formula	case	functional	remark	result
SiH3Cl adsorbed on amorphous SiO2 with 4.1 OH per nm²	coverage 0.69 per nm², intact	r2SCAN+rVV10	one small patch, and a learned potential made the glass; the surface is metastable, as it has a lower form	distortion energy of the surface on adsorption 0.02 eV; E(adsorbate in adsorbed geometry) − E(relaxed free adsorbate) 0.02 eV; interaction energy between the deformed adsorbate and the deformed surface -0.59 eV; non-local dispersion part of the adsorption energy -0.24 eV; adsorption-induced change in zero-point energy 0.03 eV; largest harmonic wavenumber of the adsorbed species 2281 cm^-1
CoCp2 adsorbed on Si(100)-(2×1), with one OH and one H on each dimer, and every OH on the same side of the row	coverage 0.85 per nm², intact	r2SCAN+rVV10	the gap nearly closes, so it's sensitive to the cell and method	distortion energy of the surface on adsorption 0.05 eV; E(adsorbate in adsorbed geometry) − E(relaxed free adsorbate) 0.01 eV; interaction energy between the deformed adsorbate and the deformed surface -0.69 eV; non-local dispersion part of the adsorption energy -0.41 eV
EtCOOH adsorbed on fluorinated α-Al2O3(0001), with 15.3 bridging F per nm²	coverage 0.73 per nm², intact	r2SCAN+rVV10	-	distortion energy of the surface on adsorption 0.01 eV; E(adsorbate in adsorbed geometry) − E(relaxed free adsorbate) 0.00 eV; interaction energy between the deformed adsorbate and the deformed surface -0.38 eV; non-local dispersion part of the adsorption energy -0.25 eV
SiMe4 adsorbed on amorphous HfO2 with 6.7 OH per nm²	coverage 0.84 per nm², intact	r2SCAN+rVV10	one small patch, and a learned potential made the glass	distortion energy of the surface on adsorption 0.01 eV; E(adsorbate in adsorbed geometry) − E(relaxed free adsorbate) 0.02 eV; interaction energy between the deformed adsorbate and the deformed surface -0.69 eV; non-local dispersion part of the adsorption energy -0.43 eV